When triclinic NiV₉O₁₅ in P1̄ is calculated with r2SCAN, the G-modulus is 77 GPa and the elastic modulus (E) is 209 GPa.
We ran r²SCAN+rVV10 on zinc-blende CdS in F-43m and found that its G-modulus is 16.1 GPa and its elastic modulus (E) is 44.4 GPa. In experiments on CdS (P63mc), the Young's modulus is 45 GPa. In experiments on CdS (hexagonal, P63mc), the shear modulus is 15 GPa (polycrystal, 293 K).
We ran r2SCAN on orthorhombic NbRuSi in Ima2 and found that its G-modulus is 97 GPa and its elastic modulus (E) is 256 GPa.
We ran r2SCAN on trigonal Ba₃NiSb₂O₉ in P3̄m1 and found that its G-modulus is 87 GPa and its elastic modulus (E) is 218 GPa.
When cubic Li₂IrSn in F4̄3m is calculated with r²SCAN+rVV10, the G-modulus is 37 GPa and the elastic modulus (E) is 100 GPa.
We ran r2SCAN on rhombohedral RbScSe₂ in R3̄m and found that its G-modulus is 27 GPa and its elastic modulus (E) is 68 GPa.
When melilite-type Ba₂CoGe₂O₇ is calculated with r²SCAN+U, the G-modulus is 34 GPa and the elastic modulus (E) is 89 GPa.
When tetragonal MgGeAs₂ in I4̄2d is calculated with r²SCAN+rVV10, the G-modulus is 29 GPa and the elastic modulus (E) is 75 GPa.
When orthorhombic Bi₂Cu₄O₅ in Pnna is calculated with r2SCAN, the G-modulus is 18 GPa and the elastic modulus (E) is 49 GPa.
We ran r²SCAN+rVV10 on Ag2HgGeSe3S in P1 and found that its G-modulus is 14 GPa and its elastic modulus (E) is 37 GPa.
We ran r2SCAN on rhombohedral HfTiN₂ in R3̄m and found that its G-modulus is 178 GPa and its elastic modulus (E) is 439 GPa.
We ran r2SCAN on Ni2GaO4 in Fd-3m and found that its G-modulus is 53 GPa and its elastic modulus (E) is 148 GPa.
When cubic LiTiCoSi in F4̄3m is calculated with r2SCAN, the G-modulus is 115.6 GPa and the elastic modulus (E) is 280 GPa.
When Cr3Si-type Ti₃Pt (ISPIN = 1) is calculated with r2SCAN, the G-modulus is 57.6 GPa and the elastic modulus (E) is 155 GPa.
When Ta3NiB3 in Cmcm is calculated with r2SCAN, the G-modulus is 209 GPa and the elastic modulus (E) is 506 GPa.
When monoclinic Cu(C₄H₄N₂)(NO₃)₂·2H₂O in C2/c is calculated with r²SCAN+rVV10, the G-modulus is 14 GPa and the elastic modulus (E) is 37 GPa.